Calculated properties

- gas-phase formation of SiH(OCH3)3 and CH3OSiH2SiH3 from Si(OCH3)4 and Si2H6 via ligand exchange: transition-state theory with Eckart tunneling on ωB97M-V//ωB97X-D3(BJ) (remark: not checked against measurements) log10 k at 100 °C (high-pressure limit, k in cm³ molecule⁻¹ s⁻¹) -31.1, log10 k at 200 °C (high-pressure limit, k in cm³ molecule⁻¹ s⁻¹) -27.8, log10 k at 300 °C (high-pressure limit, k in cm³ molecule⁻¹ s⁻¹) -25.5, log10 k at 400 °C (high-pressure limit, k in cm³ molecule⁻¹ s⁻¹) -23.9
- gas-phase insertion pathway from TiBr4 + SiCl2 to Ti(SiBrCl2)Br3: transition-state theory with Eckart tunneling on PW6B95-D3(BJ)//ωB97X-D3(BJ) (remark: the same calculation in ωB97M-V missed its lab check on rates; part of the path wasn't followed, so the barrier may be higher; may be far slower at low pressure) log10 k at 100 °C (high-pressure limit, k in cm³ molecule⁻¹ s⁻¹) -16.1, log10 k at 200 °C (high-pressure limit, k in cm³ molecule⁻¹ s⁻¹) -15.7, log10 k at 300 °C (high-pressure limit, k in cm³ molecule⁻¹ s⁻¹) -15.5, log10 k at 400 °C (high-pressure limit, k in cm³ molecule⁻¹ s⁻¹) -15.2
- WO2Cl2 + N2H4 → WO(NH2NH)(OH)Cl2 (addition, gas phase): transition-state theory with Eckart tunneling on r2SCAN-D4//ωB97X-D3(BJ) (remark: not checked against measurements; may be far slower at low pressure) log10 k at 100 °C (high-pressure limit, k in cm³ molecule⁻¹ s⁻¹) -18.2, log10 k at 200 °C (high-pressure limit, k in cm³ molecule⁻¹ s⁻¹) -17.6, log10 k at 300 °C (high-pressure limit, k in cm³ molecule⁻¹ s⁻¹) -17.2, log10 k at 400 °C (high-pressure limit, k in cm³ molecule⁻¹ s⁻¹) -16.8
- gas-phase formation of AlH(CH3)Cl and BCl2CH3 from AlH(CH3)2 and BCl3 via ligand exchange: transition-state theory with Eckart tunneling on PBE0-D3(BJ)//ωB97X-D3(BJ) (remark: not checked against measurements; overstated, as the saddle lies below the reactants) log10 k at 100 °C (high-pressure limit, k in cm³ molecule⁻¹ s⁻¹) -15.2, log10 k at 200 °C (high-pressure limit, k in cm³ molecule⁻¹ s⁻¹) -15.1, log10 k at 300 °C (high-pressure limit, k in cm³ molecule⁻¹ s⁻¹) -14.9, log10 k at 400 °C (high-pressure limit, k in cm³ molecule⁻¹ s⁻¹) -14.8
- gas-phase reaction SiCl(CH3)3 + SiH(OSiH3)3 → SiH(CH3)3 + SiCl(OSiH3)3, second reactant: a molecular model of a hydride; surface modeled: silica: transition-state theory with Eckart tunneling on ωB97M-V//ωB97X-D3(BJ) (remark: not checked against measurements) log10 k at 100 °C (high-pressure limit, k in cm³ molecule⁻¹ s⁻¹) -39.7, log10 k at 200 °C (high-pressure limit, k in cm³ molecule⁻¹ s⁻¹) -34.6, log10 k at 300 °C (high-pressure limit, k in cm³ molecule⁻¹ s⁻¹) -31.3, log10 k at 400 °C (high-pressure limit, k in cm³ molecule⁻¹ s⁻¹) -28.9
- the gas-phase oxidative addition CuCl + CH3OH → CuH(CH3O)Cl: transition-state theory with Eckart tunneling on ωB97M-V//ωB97X-D3(BJ) (remark: this method missed its lab check on rates; needs a change of spin, so may be far slower; may be far slower at low pressure; the pair may be trapped as a complex; a path in another spin may be far faster) decadic logarithm of the infinite-pressure rate coefficient in cm³ s⁻¹ molecule⁻¹ for the triplet route at 100 °C -51.3, decadic logarithm of the infinite-pressure rate coefficient in cm³ s⁻¹ molecule⁻¹ for the triplet route at 200 °C -43.1, decadic logarithm of the infinite-pressure rate coefficient in cm³ s⁻¹ molecule⁻¹ for the triplet route at 300 °C -37.7, decadic logarithm of the infinite-pressure rate coefficient in cm³ s⁻¹ molecule⁻¹ for the triplet route at 400 °C -33.9
- gas-phase protolysis Si(CH3)3(N(CH3)2) + CH3OH → Si(CH3)2(N(CH3)2)(OCH3) + CH4: transition-state theory with Eckart tunneling on PW6B95-D3(BJ)//ωB97X-D3(BJ) (remark: the same calculation in ωB97M-V missed its lab check on rates) log10 k at 100 °C (high-pressure limit, k in cm³ molecule⁻¹ s⁻¹) -39.9, log10 k at 200 °C (high-pressure limit, k in cm³ molecule⁻¹ s⁻¹) -34.7, log10 k at 300 °C (high-pressure limit, k in cm³ molecule⁻¹ s⁻¹) -31.3, log10 k at 400 °C (high-pressure limit, k in cm³ molecule⁻¹ s⁻¹) -28.8
- gas-phase formation of MoClF4 and SiH2ClF from MoF5 and SiH2Cl2 via ligand exchange: transition-state theory with Eckart tunneling on PW6B95-D3(BJ)//ωB97X-D3(BJ) (remark: not checked against measurements) log10 k at 100 °C (high-pressure limit, k in cm³ molecule⁻¹ s⁻¹) -17.0, log10 k at 200 °C (high-pressure limit, k in cm³ molecule⁻¹ s⁻¹) -16.6, log10 k at 300 °C (high-pressure limit, k in cm³ molecule⁻¹ s⁻¹) -16.3, log10 k at 400 °C (high-pressure limit, k in cm³ molecule⁻¹ s⁻¹) -16.1
- the gas-phase ligand exchange Pt(acac)2 + AlH(CH3)2 → PtH(acac) + Al(acac)(CH3)2, acac: acetylacetonate: transition-state theory with Eckart tunneling on r2SCAN-D4//ωB97X-D3(BJ) (remark: not checked against measurements; overstated, as the saddle lies below the reactants; the pair may be trapped as a complex) log10 k at 100 °C (high-pressure limit, k in cm³ molecule⁻¹ s⁻¹) -12.3, log10 k at 200 °C (high-pressure limit, k in cm³ molecule⁻¹ s⁻¹) -12.8, log10 k at 300 °C (high-pressure limit, k in cm³ molecule⁻¹ s⁻¹) -13.1, log10 k at 400 °C (high-pressure limit, k in cm³ molecule⁻¹ s⁻¹) -13.3
- gas-phase reaction SiH3N(CH3)2 + HI → SiH2IN(CH3)2 + H2: transition-state theory with Eckart tunneling on ωB97M-V//ωB97X-D3(BJ) (remark: this method missed its lab check on rates) log10 k at 100 °C (high-pressure limit, k in cm³ molecule⁻¹ s⁻¹) -29.0, log10 k at 200 °C (high-pressure limit, k in cm³ molecule⁻¹ s⁻¹) -25.7, log10 k at 300 °C (high-pressure limit, k in cm³ molecule⁻¹ s⁻¹) -23.5, log10 k at 400 °C (high-pressure limit, k in cm³ molecule⁻¹ s⁻¹) -22.0
- gas-phase reaction MoH2Cp2 + cyclo[OSiH2OSiH2] → MoH(OSiH2OSiH3)Cp2, second reactant: a molecular model of a siloxane ring of two Si; surface modeled: silica: transition-state theory with Eckart tunneling on r2SCAN-D4//ωB97X-D3(BJ) (remark: not checked against measurements) log10 k at 100 °C (high-pressure limit, k in cm³ molecule⁻¹ s⁻¹) -33.8, log10 k at 200 °C (high-pressure limit, k in cm³ molecule⁻¹ s⁻¹) -29.6, log10 k at 300 °C (high-pressure limit, k in cm³ molecule⁻¹ s⁻¹) -26.9, log10 k at 400 °C (high-pressure limit, k in cm³ molecule⁻¹ s⁻¹) -24.9
- gas-phase protolysis TiCpCl3 + HCOOH → Ti(HCOO)CpCl2 + HCl: transition-state theory with Eckart tunneling on ωB97M-V//ωB97X-D3(BJ) (remark: this method missed its lab check on rates) log10 k at 100 °C (high-pressure limit, k in cm³ molecule⁻¹ s⁻¹) -20.1, log10 k at 200 °C (high-pressure limit, k in cm³ molecule⁻¹ s⁻¹) -19.2, log10 k at 300 °C (high-pressure limit, k in cm³ molecule⁻¹ s⁻¹) -18.6, log10 k at 400 °C (high-pressure limit, k in cm³ molecule⁻¹ s⁻¹) -18.2
- gas-phase oxidative addition WCp2 + SiH2Cl2 → WH(SiHCl2)Cp2: transition-state theory with Eckart tunneling on PW6B95-D3(BJ)//ωB97X-D3(BJ) (remark: the same calculation in ωB97M-V missed its lab check on rates; part of the path wasn't followed, so the barrier may be higher; needs a change of spin, so may be far slower; overstated, as the saddle lies below the reactants; may be far slower at low pressure; strong spin-orbit coupling is left out) decadic logarithm of the infinite-pressure rate coefficient in cm³ s⁻¹ molecule⁻¹ for the triplet route at 100 °C -13.9, decadic logarithm of the infinite-pressure rate coefficient in cm³ s⁻¹ molecule⁻¹ for the triplet route at 200 °C -14.2, decadic logarithm of the infinite-pressure rate coefficient in cm³ s⁻¹ molecule⁻¹ for the triplet route at 300 °C -14.4, decadic logarithm of the infinite-pressure rate coefficient in cm³ s⁻¹ molecule⁻¹ for the triplet route at 400 °C -14.5
- gas-phase reaction MoCl4 + HCOOH → Mo(HCOO)Cl3 + HCl: transition-state theory with Eckart tunneling on r2SCAN-D4//ωB97X-D3(BJ) (remark: the same calculation in ωB97M-V missed its lab check on rates) log10 k at 100 °C (high-pressure limit, k in cm³ molecule⁻¹ s⁻¹) -17.0, log10 k at 200 °C (high-pressure limit, k in cm³ molecule⁻¹ s⁻¹) -16.2, log10 k at 300 °C (high-pressure limit, k in cm³ molecule⁻¹ s⁻¹) -15.7, log10 k at 400 °C (high-pressure limit, k in cm³ molecule⁻¹ s⁻¹) -15.2
- gas-phase silylation WH2Cp2 + SiH4 → WH2(SiH3)Cp + CpH: transition-state theory with Eckart tunneling on PW6B95-D3(BJ)//ωB97X-D3(BJ) (remark: not checked against measurements; in ωB97M-V at 300 °C it's limited by the products' separation, so only an upper bound; a ground state's spin is unsure; needs a change of spin, so may be far slower; strong spin-orbit coupling is left out) singlet-channel log₁₀[k∞(100 °C)/(cm³ molecule⁻¹ s⁻¹)] -49.8, singlet-channel log₁₀[k∞(200 °C)/(cm³ molecule⁻¹ s⁻¹)] -40.3, singlet-channel log₁₀[k∞(300 °C)/(cm³ molecule⁻¹ s⁻¹)] -34.1, singlet-channel log₁₀[k∞(400 °C)/(cm³ molecule⁻¹ s⁻¹)] -29.7
- the gas-phase abstraction Pt(CH3)2(cod) + H → Pt(cyclo[CH2CH2CHCHCH2CHCHCH])(CH3)2 + H2, cod: 1,5-cyclooctadiene: transition-state theory with Eckart tunneling on ωB97M-V//ωB97X-D3(BJ) (remark: not checked against measurements) log10 k at 100 °C (high-pressure limit, k in cm³ molecule⁻¹ s⁻¹) -13.1, log10 k at 200 °C (high-pressure limit, k in cm³ molecule⁻¹ s⁻¹) -12.6, log10 k at 300 °C (high-pressure limit, k in cm³ molecule⁻¹ s⁻¹) -12.2, log10 k at 400 °C (high-pressure limit, k in cm³ molecule⁻¹ s⁻¹) -11.9